{"compound": "barium cadmium sulfide BaCdS2", "space_group": "Pnma, #62", "method": "G0W0 with spin-orbit coupling", "computed electronic band gap [eV]": 3.2}
{"compound": "barium vanadium sulfide Ba2VS4", "space_group": "P21/m, #11", "method": "r²SCAN", "computed electronic band gap [eV]": 0.3}
{"compound": "monoclinic scandium oxide fluoride", "space_group": "P21/c, #14", "method": "HSE", "computed electronic band gap [eV]": 6.4}
{"compound": "NaAuSn intermetallic", "space_group": "Imm2, #44", "method": "r²SCAN", "computed electronic band gap [eV]": 0.0}